{"compound": "trigonal Ge6 Pb1 Si5", "space_group": "P3m1, no. 156", "system": "Bi_Ge (site 2 of 6), 1-in-18 replacement", "method": "HSE06 hybrid DFT", "remark": "doubtful: it includes the strain energy of another functional's geometry", "substitution energy [eV]": 1.27}
{"compound": "trigonal I2 Mg1", "space_group": "P3m1, no. 156", "system": "S_I (site 3 of 6), 1-in-24 replacement", "method": "HSE06+D3(BJ)", "remark": "doubtful: it includes the strain energy of another functional's geometry", "substitution energy [eV]": 1.97}
{"compound": "NbO", "space_group": "Pm-3m", "system": "Ba substituting for Nb, 1 in 12", "method": "DFT-LDA", "remark": "doubtful: it includes the strain energy of another functional's geometry", "substitution energy [eV]": 3.75}
{"compound": "wurtzite MgTe", "space_group": "P63mc", "system": "Hg substituting for Mg, 1 in 18", "method": "DFT (PBEsol)", "substitution energy [eV]": 1.45}
{"compound": "tetragonal Ba1 Pt4 Si4", "space_group": "I4/m, no. 87", "system": "La_Ba, 1-in-4 replacement", "method": "r2SCAN meta-GGA", "substitution energy [eV]": 0.06}
{"compound": "tetragonal Hf1 Ni1 Pt2", "space_group": "P4/mmm, no. 123", "system": "Ta_Hf, 1-in-8 replacement", "method": "r2SCAN meta-GGA", "substitution energy [eV]": 1.98}
{"compound": "Ge2Si", "space_group": "Pmm2", "system": "P substituting for Si (site 1 of 4), 1 in 16", "method": "r2SCAN meta-GGA", "remark": "doubtful", "substitution energy [eV]": 0.57}
{"compound": "triclinic Re2 S3 Te1", "space_group": "P-1, no. 2", "system": "I_S (site 2 of 3), 1-in-18 replacement", "method": "HSE06+D3(BJ)", "remark": "doubtful: it includes the strain energy of another functional's geometry", "substitution energy [eV]": 2.34}
{"compound": "hexagonal Ba1 Ga1 Zn1", "space_group": "P6_3/mmc, no. 194", "system": "Cs_Ba, 1-in-8 replacement", "method": "SevenNet-l3i5 (machine-learned potential)", "substitution energy [eV]": 1.38}
{"compound": "orthorhombic Ag3 P1 Se4", "space_group": "Pmn2_1, no. 31", "system": "Ti_P, 1-in-4 replacement", "method": "TM", "remark": "doubtful: it includes the strain energy of another functional's geometry", "substitution energy [eV]": -2.15}
{"compound": "α-GeTe", "system": "Au_Ge, 1-in-16 replacement", "method": "r2SCAN meta-GGA", "remark": "doubtful", "substitution energy [eV]": 0.46}
{"compound": "orthorhombic Cu2 Ge1 Se4 Sr1", "space_group": "Ama2, no. 40", "system": "B_Ge, 1-in-4 replacement", "method": "optB88-vdW", "remark": "doubtful: it includes the strain energy of another functional's geometry", "substitution energy [eV]": 0.78}